{"formula": "rutile HfO2", "sg": "P42/mnm", "case": "face: (3 0 1)", "xc": "r²SCAN+rVV10", "mean surface energy of the equilibrium shape [J/m²]": 1.71, "share of the equilibrium shape on its main form of face [%]": 39, "flatness of the equilibrium shape": 1, "elongation of the equilibrium shape": 1.23, "sphericity of the equilibrium shape": 0.93, "formation energy of a 5 nm particle [eV per atom]": -3.639}
{"formula": "Nb2Sr3O7", "sg": "Cmcm", "xc": "r²SCAN", "mean surface energy of the equilibrium shape [J/m²]": 1.06, "share of the equilibrium shape on its main form of face [%]": 33, "flatness of the equilibrium shape": 1.194, "elongation of the equilibrium shape": 1.05, "sphericity of the equilibrium shape": 0.91, "formation energy of a 5 nm particle [eV per atom]": -2.949}
{"formula": "OsTa8", "sg": "R-3", "xc": "r²SCAN", "mean surface energy of the equilibrium shape [J/m²]": 2.801, "flatness of the equilibrium shape": 1, "elongation of the equilibrium shape": 1.01, "sphericity of the equilibrium shape": 0.95, "formation energy of a 5 nm particle [eV per atom]": 0.226}
{"formula": "ScZrN2", "sg": "R-3m", "xc": "r²SCAN+rVV10", "mean surface energy of the equilibrium shape [J/m²]": 1.738, "share of the equilibrium shape on its main form of face [%]": 100, "flatness of the equilibrium shape": 1, "elongation of the equilibrium shape": 1, "sphericity of the equilibrium shape": 0.81, "formation energy of a 5 nm particle [eV per atom]": -1.986}
{"formula": "Pd4Cu5Al", "sg": "R-3m", "xc": "r²SCAN+rVV10", "mean surface energy of the equilibrium shape [J/m²]": 1.93, "flatness of the equilibrium shape": 1, "elongation of the equilibrium shape": 1, "sphericity of the equilibrium shape": 0.95, "formation energy of a 5 nm particle [eV per atom]": -0.115}
{"formula": "InZr2N MAX phase", "xc": "GGA-PBEsol", "mean surface energy of the equilibrium shape [J/m²]": 1.73, "share of the equilibrium shape on its main form of face [%]": 44.8, "flatness of the equilibrium shape": 1, "elongation of the equilibrium shape": 1.2, "sphericity of the equilibrium shape": 0.93, "formation energy of a 5 nm particle [eV per atom]": -0.985}
{"formula": "HfTiN2", "sg": "R-3m", "case": "face: (2 1 10)", "xc": "r²SCAN+rVV10", "mean surface energy of the equilibrium shape [J/m²]": 1.896, "share of the equilibrium shape on its main form of face [%]": 93, "flatness of the equilibrium shape": 1, "elongation of the equilibrium shape": 1, "sphericity of the equilibrium shape": 0.82, "formation energy of a 5 nm particle [eV per atom]": -1.793}
{"formula": "Hf2TiO6", "sg": "Pbcn", "xc": "r²SCAN+rVV10", "mean surface energy of the equilibrium shape [J/m²]": 1.59, "flatness of the equilibrium shape": 1.12, "elongation of the equilibrium shape": 1.04, "formation energy of a 5 nm particle [eV per atom]": -3.535}